{"compound": "α-cristobalite SiO2(101) with a single-silanol density of 4.9 nm⁻²", "system": "reaction O-SiMe(NMe2)2* + NH3 → O-SiMe(NH2)(NMe2)* + HNMe2 (co-reactant's ligand exchange; following O-H* + SiMe(NMe2)3 → O-SiMe(NMe2)2* + HNMe2; the grafted Si is bonded to one O of the surface), 1.63 nm² cell", "method": "r2SCAN+rVV10", "remark": "not checked against measurements", "adsorption energy before reaction (negative if bound) [eV]": -0.67, "reaction energy (from the separated reactants to the separated products) [eV]": 0.01, "reaction energy (from the separated reactants to the separated products, at the best site found) [eV]": -0.09, "reaction energy (from the separated reactants to the adsorbed products, before desorption) [eV]": -0.41, "desorption energy of the gaseous product [eV]": 0.42}